Calculated properties

We ran PET-OMAD-S (machine-learned potential) on TiSiC₂ in #160 (R3m configuration, 25% heteroatomic pairs) and found that its cell volume per atom is 11.6 Å³ per atom. We ran MACE-MPA-0 (machine-learned potential) on Mn₂CdMgTe₄ in #160 (remark: not the ground state) and found that its ΔH_f is -0.42 eV per atom. We ran MACE-MPA-0 (machine-learned potential) on Pt₂PdBaO₆ in #65 and found that its modulus of rigidity (Hill average) is 48.38 GPa, its polycrystalline Young's modulus (Hill) is 130.0 GPa, its polycrystalline Poisson's ratio ν (Hill average) is 0.343, its v_L (polycrystal) is 4.732 km s⁻¹, its v_t (polycrystal) is 2.312 km s⁻¹ and its Debye characteristic temperature from elastic data is 325.6 K. We ran GW (G₀W₀@PBEsol) on Zn₆STe₅ in #156 (+3% (101̄0) biaxial strain) and found that its theoretical bandgap is 1.02 eV. When Zn₃CoLa in #221 is calculated with PBEsol, the density of states within about 0.2 eV of the Fermi energy is 0.776 states/eV per atom, the electron spin polarization in an energy window around E_F is 1.50 % and the maximum local spin moment is 0.080 Bohr magnetons. When MgCaC₂N₄ in #166 is calculated with PBEsol, the average electron effective mass is 0.82 m_e. We ran PBEsol on RhBaSO₆ in #149 (sheared by +1.5% between the [0001] and [112̄0] axes) and found that its density of states within about 0.2 eV of the Fermi energy is 0.541 states/eV per atom, its electron spin polarization in an energy window around E_F is -53.98 %, its maximum local spin moment is 0.496 Bohr magnetons, its energy relative to the unstrained structure is 0.325 meV per atom and its shear stress τ is 0.519 GPa. We ran Stillinger-Weber (force field) on Cd4SeTeS2 in Amm2 (-0.8% biaxial strain in the (100) plane) and found that its cell volume per atom is 27.4 Å³ per atom. We ran PBEsol on Hf5NbC3 in P31m and found that its cell volume per atom is 15.6 Å³ per atom. We ran PBEsol0 on HfZr₂S₂Se₄ in #156 (+0.75% (0001) biaxial strain) and found that its absorption edge at α = 10 μm⁻¹ is 2.685 eV, its reflectance R at λ = 589 nm is 28.21 %, its refractive index n (λ = 589 nm) is 3.266, its imaginary refractive index (589 nm) is 0.000, its refractive index n (λ = 193 nm) is 2.596 and its imaginary refractive index (193 nm) is 1.758. We ran r2SCAN on Nb5Se4 in I4/m and found that its density of states within about 0.2 eV of the Fermi energy is 0.513 states/eV per atom, its modulus of rigidity (Hill average) is 54.77 GPa, its polycrystalline Young's modulus (Hill) is 142.8 GPa, its elastic stiffness constant C11 is 172.5 GPa, its elastic stiffness constant C12 is 116.2 GPa and its elastic stiffness constant C13 is 76.63 GPa. We ran HSE06 on Cr₃K₂CsTe₆ in #12 (ferromagnetic) and found that its total magnetic moment per atom is 0.75 μB/atom.